{"compound": "polar orthorhombic (Pca21) ZrO2 with Ba on 3.12% of the cation sites and compensating vacancies on 1.56% of the O sites", "system": "(111) film at +1% biaxial strain, one quasi-random Zr31BaO63 cell, lowest unconstrained path found for polarization reversal in 32 formula units", "method": "DFT-PBEsol", "remark": "not checked against measurements", "activation barrier for ferroelectric switching [meV per formula unit]": 42.3}
{"compound": "splitting of [BF3-OH]⁻ at its B-O bond by HF with water as the solvent", "system": "3 further explicit waters, etchant at 1 mol/L, direct path with no adduct", "method": "ωB97M-V/C-PCM//B3LYP-D4", "remark": "this method missed its lab check; the change with temperature is unreliable", "decadic logarithm of the Eyring–Polanyi rate per bond in s⁻¹ at 80 °C with etchant at 1 mol dm⁻³": -4.8}
{"compound": "an isolated pair of neutral Sc and I atoms", "system": "lowest electronic state found, relative to the separate atoms", "method": "scalar-relativistic Hartree-Fock", "remark": "not checked against measurements", "pair potential V(r) at r = 1.2 Å [eV]": 90.17, "pair potential V(r) at r = 1.3 Å [eV]": 63.23, "pair potential V(r) at r = 1.4 Å [eV]": 44.75, "pair potential V(r) at r = 1.5 Å [eV]": 31.50, "pair potential V(r) at r = 1.6 Å [eV]": 21.95, "pair potential V(r) at r = 1.8 Å [eV]": 9.650}
{"compound": "gas-phase dissociative ionization e⁻ + Rh(MeCp)(C2H4)2 → Rh(MeCp)(C2H4) + C2H4⁺ + 2 e⁻", "method": "ωB97M-V//ωB97X-D3(BJ)", "remark": "not checked against measurements", "thermochemical threshold at 0 K [eV]": 11.79}
{"compound": "monoclinic ZrO2 (P21/c) missing 3.12% of its O atoms, with the resulting vacancies uncompensated", "system": "clamped to the polar phase's (001) plane at 0% biaxial strain, in its own lowest orientation, Zr32O62 cell", "method": "DFT (LDA)", "remark": "not checked against measurements; the gap is narrow, which makes responses unsure", "direction-averaged clamped-strain static permittivity": 20.2, "static permittivity normal to the film at fixed strain, with its long axis along the film's normal and its twofold axis in the film's plane": 16.5, "mean optical dielectric constant": 6.20, "minimum principal static dielectric constant (clamped, constant strain)": 16.4, "intermediate principal component of the static permittivity tensor (clamped)": 21.5, "largest principal static dielectric constant at fixed strain": 22.8}
{"compound": "amorphous HfO2 on monolayer WSe2", "system": "O atom (bonded to 3 Hf at 2.08 to 2.13 Å; 1.5 Å into the amorphous HfO2 from the interface) in a stack", "method": "PBEsol ΔSCF on HSE06+D3(BJ) geometries", "remark": "atoms' shifts narrowly missed their lab check; one small model of the interface", "O 1s binding energy shift relative to the average inside the amorphous HfO2 [eV]": -0.13, "O 1s binding-energy shift in the initial-state approximation, referenced to the mean line inside the amorphous HfO2 layer [eV]": -0.06, "ΔBE(O 1s) from final-state screening (vs. a-HfO2 interior average) [eV]": -0.07}
{"compound": "trimethylsilylated α-cristobalite SiO2(101) (2.4 OSiMe3/nm², 2.4 OH/nm²)", "system": "surface C atom (bonded to 3 H, and to O of the adsorbate; 1.2 Å below the adsorbate-free surface's top heavy atom) beside reacted H2O2 (split into CH4O (with CH3 from the slab, with no bond to the surface) and OH (on Si)), coverage 0.61 per nm²", "method": "r²SCAN ΔSCF on r²SCAN+rVV10 geometries", "remark": "its lab check passed, but had no case like this; one of several forms of this termination; other products may be lower", "C 1s binding energy (referenced to the vacuum level of the adsorbate-free surface, calibrated to one measured line) [eV]": 290.90}
{"compound": "4H-SiC", "system": "N–vacancy defect pair (N_C–v_Si), 4H polytype, charge -1, spin 1, on the hexagonal site of C and the quasi-cubic site of Si, about Cs symmetry, nucleus: C with 4 Si at 1.87 to 1.90 Å, 2.95 Å from the atom with the most spin, mean of 2 alike", "method": "DFT-HSE06", "A(¹³C) principal value (smallest in magnitude) [MHz]": 3.58, "principal ¹³C hyperfine coupling constant of intermediate magnitude [MHz]": 3.60, "¹³C hyperfine principal value Azz (largest in magnitude) [MHz]": 11.6, "core polarisation term of the ¹³C isotropic HFCC [MHz]": -2.77}
{"compound": "Al-atom interstitial in amorphous SiCN:H film material with hydrogen concentration of 21 at.%", "system": "charge +1, mean over cells' lowest sites", "method": "DFT-r2SCAN", "remark": "the glass is a bond-switching model; the guest binds to a flaw of the glass in some cells", "Bader charge of Al [e]": 2.45, "net magnetic moment (spin) [μB]": 0}
{"compound": "a 3-atom Ir cluster on bare tetragonal W2N(001), of the β-Mo2N type", "system": "lowest form found, including any reaction with the surface", "method": "DFT-PBEsol", "remark": "the same calculation in r2SCAN+rVV10 missed its lab check; it reacts with the surface, and a lower structure may well be missing; the surface is metastable, as it has a lower form", "average adatom–adatom binding energy per atom of the cluster, isolated-adatom reference (positive = attractive) [eV]": 0.19, "energy per atom relative to the bulk metal [eV]": -0.08, "mean adsorption energy per atom relative to free atoms (positive = exothermic) [eV]": 8.46}
{"compound": "amorphous mixed oxide of indium, gallium and zinc in the atomic proportions 2:1:2", "system": "O atom (bonded to 1 In and 3 Zn; 3.34 Å from the defect) at an O vacancy (charge +2; the missing O was bonded to 1 In, 1 Ga and 1 Zn; nearest metals Zn at 2.3 Å, Ga at 2.7 Å, In at 3.0 Å, In at 3.1 Å and Ga at 3.4 Å)", "method": "LAK on r²SCAN geometries", "remark": "such values missed their lab check; a learned potential made the glass", "¹⁷O quadrupole coupling constant (C_Q) [MHz]": -2.49}
{"compound": "β-Si3N4", "space_group": "P63/m", "system": "P-for-N substitution (P_N), charge +1, spin 1/2, on the N site with 3 Si at a mean 1.73 Å, about C3h symmetry, nucleus: Si with 4 N at 1.72 to 1.73 Å, 4.38 Å from the atom with the most spin, mean of 6 alike", "method": "PBEsol on HSE06 geometries", "remark": "this charge is never the stable one; the isotropic part lacks core polarization", "A_iso(²⁹Si) [MHz]": -0.83, "²⁹Si anisotropic hyperfine parameter b (with A∥ = a + 2b) [MHz]": -0.24}